gaseous La(OH)2⁺, singlet, cation of: dihydroxolanthanum
functional: ωB97X-D3(BJ)
zero-point energy correction: 0.691 eV
harmonic wavenumber of the lowest-frequency vibration: 128 cm-1
maximum harmonic wavenumber ν̃_max: 3926 cm-1

gaseous ReCl5, name: rhenium pentachloride
functional: PBE0-D3(BJ)//ωB97X-D3(BJ)
remark: not checked against measurements
vertical ionisation energy (VIE): 9.36 eV
adiabatic ionization potential: 9.37 eV
vertical electron affinity EA_v: 3.28 eV
EA_adiab: 3.79 eV
anion vertical detachment energy: 4.35 eV

Al(CH3)2Cl adsorbed on Al/Co-terminated CoAl(110)
functional: optB88-vdW//rev-vdW-DF2
remark: the same calculation in rev-vdW-DF2 missed its lab check; some starts fell apart, so it may be short-lived
adsorption energy (negative values indicate binding): -1.54 eV
formation energy taking Al(s), CH₄(g), HCl(g) and H₂(g) as the reference states: -1.61 eV

amorphous oxide of In and Ga in the atomic ratio 3:1, O atom (neighbours In at 2.06 Å (which has 6 O), In at 2.07 Å (6 O), In at 2.14 Å (4 O); 3.14 Å from the defect) at an O vacancy holding one H (charge 0; as H on metal; the missing O was bonded to 2 In and 1 Ga; nearest metals In at 2.0 Å, In at 2.1 Å, In at 3.4 Å, In at 3.5 Å and In at 3.7 Å)
functional: DFT-r2SCAN
remark: a learned potential made the glass; this form is never the stable one in HSE06
atomic s spin population ρs in the PAW sphere: 0.007 electrons
p component of the local spin magnetization in the PAW sphere: 0.080 electrons

the Σ7 (41-50) twin boundary in WC-type WC
functional: PBEsol+SOC + Landauer transport
remark: the same calculation in r2SCAN missed its lab check on pure metals' clean boundaries
area-normalized resistance: 7.55 fΩ m²
⟨R⟩, average electron reflection probability: 67.3 %
Landauer conductance per unit area: 0.08912 ×10¹⁵ S/m²

SiFN(CH₃)₂* → SiN(CH₃)₂* + F* on Ru/Si-terminated RuSi(110) with the CsCl structure
functional: rev-vdW-DF2
remark: this method missed its lab check
reaction barrier measured from the adsorbed reactant: 0.88 eV

amorphous SiO2 with 4.1 OH per nm², band of the Si-O stretch of O bonded to Hf and Si (mixed with the antisymmetric Hf-O stretch of O bonded to Hf and Si; the 2nd highest in wavenumber of 3 such; one mode per cell) at the reacting site after the step O-H* + (O)2HfCl2* → (O)3HfCl* + HCl (earlier: HfCl4 binds at O-H and loses Cl as HCl, then the grafted group loses Cl as HCl to another O-H), 1.5 nm² cell
functional: rev-vdW-DF2
remark: one small patch, and a learned potential made the glass; the product may have lower forms
mean length of the bonds involved in the stretch: 1.623 angstrom

polar orthorhombic Hf₀.₅Zr₀.₅O₂ (space group 29) with cation-site Gd at 6.25% and compensating O vacancies on 1.56% of the O sublattice, clamped to the polar phase's (111) plane at +3% biaxial strain, in its own lowest orientation, one quasi-random Hf15Zr15Gd2O63 cell
functional: DFT (LDA)
remark: not checked against measurements
energy difference from the polar Pca2_1 film, E − E_film(Pca2_1): 0.0 meV per formula unit

the gas-phase dissociation VO(OiPr)3⁻ → V(OiPr)3 + O⁻
functional: ωB97M-V//ωB97X-D3(BJ)
remark: not checked against measurements
ΔE of dissociation at 0 K: 6.05 eV

tetragonal rutile tin dioxide, (F(O) + Ga(Sn)) complex, charge 0, atom: O with 1 Ga at 2.00 Å and 2 Sn at 2.05 to 2.06 Å, 2.0 Å from the defect
functional: r²SCAN ΔSCF
remark: such values missed their lab check
change in oxygen 1s binding energy from its perfect-crystal value: -0.40 eV
O 1s initial-state CLS vs. defect-free bulk: -0.36 eV
final-state contribution to the O 1s core-level shift relative to the perfect crystal: -0.04 eV

electron-induced dipolar dissociation of gaseous MoSCl₃ into Cl⁻ and MoSCl₂⁺
functional: B2GP-PLYP-D3(BJ)//ωB97X-D3(BJ)
remark: not checked against measurements; spin-contaminated
thermodynamic threshold energy at 0 K: 8.74 eV

Mo3Al (Pm-3n), O trapped at a vacancy of Mo, O next to 1 Al and 3 Mo, including the vacancy's formation, O taken from H2O with release of H2, removed Mo referred to the pure element
functional: RPBE on rescaled r²SCAN geometries
remark: not checked against measurements
solution energy without ZPE correction: 3.73 eV
ZPE-corrected solution energy (ZPE from r2SCAN): 3.51 eV

amorphous InGaZnO₄ surface bearing 6.9 OH per square nanometre, etch step *In + *OH + HF(g) + HF(g) → *In-F + HF(g) + H2O(g) (HF turning OH into H2O, with a second HF as the proton's relay, with its F going to In), 1.16 nm² cell
functional: ωB97M-V//r²SCAN+rVV10
remark: not checked against measurements; a higher saddle may lie on the way; one patch of a glass that a learned potential made; the saddle covers only a later part of the step; the saddle covers only part of the step; the surface is metastable, as it has a lower form
reverse barrier from the adsorbed products: 0.12 eV

monoclinic ordered Hf₀.₅Zr₀.₅O₂ (Pc), (Hᵢ + Oᵢ) complex, polar orthorhombic phase, Hf and Zr in alternate (001) planes, charge +1, at a 3-fold site of O, C1 symmetry
functional: DFT-r2SCAN
H–O bond length at the defect: 0.970 angstrom
H···O distance from the defect H atom to the nearest acceptor it points toward: 2.117 angstrom
O–O bond length at the defect: 1.447 angstrom
net integrated spin magnetization: 0 Bohr magnetons

one additional O atom incorporated in an amorphous TaC matrix, mean over cells, without zero-point energy
functional: RPBE on rescaled r²SCAN geometries
remark: not checked against measurements; the glass itself settled at a site, which makes this unsure; a most stable site has a host atom moved to another place, and a lower one may have been missed; a learned potential made the glass
solution energy E_sol at the lowest-energy site (per atom, referenced to triplet O₂ gas): -3.18 eV

tetragonal ZrO₂ (P42/nmc) whose cation sites are 12.5% Gd and 6.25% Ti and whose O sites are 3.12% vacant for charge compensation, stress-free, one quasi-random Zr26Gd4Ti2O62 cell
functional: DFT-HSE06
remark: not checked against measurements; the tetragonal cell is distorted, and is tetragonal only on average
shortest edge length of the pseudo-cubic unit cell: 5.107 angstrom
intermediate pseudo-cubic cell parameter: 5.140 angstrom
longest edge of the pseudocubic cell: 5.164 angstrom